Task: estimate the HSE06 result for a defect complex of an O vacancy and 2 N substituted for 2 adjoining O in the vicinity of the a-SiO2–a-InGaZnO4 interface (structural model 2) (0.5 Å into the amorphous InGaZnO4 from interface 2) (remark: one site in one model; a metastable level; the glass itself may hold the carrier; the defect moves or rebonds away from this site; includes a wider rearrangement of the stack; an unsure charge correction; this method missed its lab check).
Answer: thermodynamic charge-state transition energy (+4/+3) measured from the valence band top of amorphous InGaZnO4 2.38 eV